| Crystal | System | Functional | Remark | Result |
|---|---|---|---|---|
| low-k organosilicate cluster model Si(CH₃)₂O(SiH₂O)₃ (ring), Si-O bond of Si(CH₃)₂-O, aqueous cleavage by HF₂⁻ | associative pathway, 3 additional explicit waters, etchant concentration 1 mol/L | ωB97M-V/C-PCM//B3LYP-D4 | this method missed its lab check | Gibbs energy barrier at 25 °C (largest rise from the reactants or any minimum reached first) 79.5 kJ/mol; log10 of the Eyring rate per bond in s⁻¹ (25 °C, 1 mol/L of etchant) -1.1 |
| aqueous scission of the Si-Si bond in SiHF-Si by water, assisted by NH₃, on the edge of a 10-atom silicon cage terminated with H, a cluster model of Si (100) | associative pathway, 3 additional explicit waters, etchant concentration 1 mol/L | ωB97M-V/SMD//B3LYP-D4 | this method missed its lab check | Gibbs energy barrier at 25 °C (largest rise from the reactants or any minimum reached first) 26.6 kJ/mol; log10 of the Eyring rate per bond in s⁻¹ (25 °C, 1 mol/L of etchant) 8.1; log10 of the second-order Eyring rate constant per bond in L mol⁻¹ s⁻¹ (25 °C, dilute limit) 8.1 |
| F⁻-induced scission of the Si-Cl bond of the halogen-etched Si model cluster Si(SiH₃)₃-Cl in water | associative pathway, 2 additional explicit waters, etchant concentration 1 mol/L | DLPNO-CCSD(T)/CBS//B3LYP-D4 plus ωB97M-V/SMD solvation | this method missed its lab check; rough, as its top isn't a saddle | Gibbs energy barrier at 25 °C (largest rise from the reactants or any minimum reached first) 33.2 kJ/mol; log10 of the Eyring rate per bond in s⁻¹ (25 °C, 1 mol/L of etchant) 7.0 |
| breaking of the boron–oxygen bond of B(OH)₂–OSi(OH)₃, a molecular model of borosilicate glass, by the F⁻ anion in water | no added explicit water, 1 mol L⁻¹ etchant, associative reaction path | PBE0-D3(BJ)/SMD//B3LYP-D4 | this method missed its lab check; with so few waters the barrier may be far off | Gibbs energy barrier at 25 °C (largest rise from the reactants or any minimum reached first) 85.1 kJ/mol; log10 of the Eyring rate per bond in s⁻¹ (25 °C, 1 mol/L of etchant) -2.1 |
| HF-facilitated water attack on cluster-modeled SiO₂ (Si(OSiH₃)₃-OH) with Si-O bond rupture in an aqueous medium | extra explicit waters: 3, etchant: 1 M, mechanism: associative, path: alternative to the lowest found | ωB97M-V/SMD//B3LYP-D4 | this method missed its lab check | Gibbs energy barrier at 25 °C (largest rise from the reactants or any minimum reached first) 86.2 kJ/mol |
| Si-O bond rupture in the Si(CH₂OH)(OH)₂-OSiH₃ model cluster by acid hydrolysis with H₃O⁺(aq), representing a low-k film or a silane monolayer | associative pathway, 3 additional explicit waters, etchant concentration 1 mol/L | ωB97M-V/SMD//B3LYP-D4 | this method missed its lab check; probably too high, as the hydronium must stay beside the bond | Gibbs energy barrier at 25 °C (largest rise from the reactants or any minimum reached first) 79.9 kJ/mol; log10 of the Eyring rate per bond in s⁻¹ (25 °C, 1 mol/L of etchant) -1.2; log10 of the second-order Eyring rate constant per bond in L mol⁻¹ s⁻¹ (25 °C, dilute limit) -1.2 |
| Si(CH₃)(OH)₂–OSiH₃ + H₃O⁺(aq) (Si–O acid hydrolysis, low-k OSG cluster model) | no added explicit water, 1 mol L⁻¹ etchant, associative reaction path | ωB97M-V/SMD//B3LYP-D4 | this method missed its lab check; with so few waters the barrier may be far off | Gibbs energy barrier at 25 °C (largest rise from the reactants or any minimum reached first) 69.5 kJ/mol; log10 of the Eyring rate per bond in s⁻¹ (25 °C, 1 mol/L of etchant) 0.6; log10 of the second-order Eyring rate constant per bond in L mol⁻¹ s⁻¹ (25 °C, dilute limit) 1.9 |
| oxidation by aqueous H₂O₂ plus HF of the Si-Si back bond of SiH₂-Si on an edge of an H-capped Si10 cluster ((100) model) | 3 extra explicit H2O, preassociated etchant at 1 mol/L, concerted oxidation | PBE0-D3(BJ)/SMD//B3LYP-D4 | this method missed its lab check | Gibbs energy barrier at 25 °C (largest rise from the reactants or any minimum reached first) 112.1 kJ/mol; log10 of the Eyring rate per bond in s⁻¹ (25 °C, 1 mol/L of preassociated etchant) -6.9 |
| aqueous-phase H₃PO₄ attack cleaving the B–O linkage of a B(OH)₂-OSi(OH)₃ cluster representing borosilicate glass | associative path, 1 extra explicit water, 1 M etchant | PBE0-D3(BJ)/SMD//B3LYP-D4 | this method missed its lab check | Gibbs energy barrier at 25 °C (largest rise from the reactants or any minimum reached first) 43.8 kJ/mol; log10 of the Eyring rate per bond in s⁻¹ (25 °C, 1 mol/L of etchant) 5.1 |
| the aqueous cleavage of the In-P bond of In(OH)2(H2O)-PH2 (a cluster model of InP) by OH⁻ | 2 further explicit waters, etchant at 1 mol/L, hydrolysis | LC-ωPBE-D3(BJ)/SMD//B3LYP-D4 | this method missed its lab check; the metal has fewer neighbors than in many solids, so may react far more easily than its film; the metal may hold too few waters; ωB97M-V's barriers on metals are below measured ones | Gibbs energy barrier at 25 °C (largest rise from the reactants or any minimum reached first) 109.6 kJ/mol; log10 of the Eyring rate per bond in s⁻¹ (25 °C, 1 mol/L of etchant) -6.4 |
| reaction of H₃PO₄(aq) with the low-k SiOCH model cluster Si(CH₃)F₂-OSiH₃ that cleaves the Si–O bond | extra explicit waters: 3, etchant: 1 M, mechanism: associative, path: alternative to the lowest found | r2SCAN-D4/SMD//B3LYP-D4 | this method missed its lab check | Gibbs energy barrier at 25 °C (largest rise from the reactants or any minimum reached first) 58.2 kJ/mol |
| aq. H₂O₂ oxidation of AlCl₂(H₂O)-AsH₂ (Al-As bond, AlAs cluster model) | reactants plus 3 explicit H2O, etchant conc. 1 M, multistep oxidative route | PBE0-D3(BJ)/SMD//B3LYP-D4 | this method missed its lab check; B3LYP-D4 and ωB97M-V disagree, so the saddle may be misplaced; the metal has fewer neighbors than in many solids, so may react far more easily than its film; the metal may hold too few waters; ωB97M-V's barriers on metals are below measured ones | Gibbs energy barrier at 25 °C (largest rise from the reactants or any minimum reached first) 70.4 kJ/mol; log10 of the Eyring rate per bond in s⁻¹ (25 °C, 1 mol/L of etchant) 0.5 |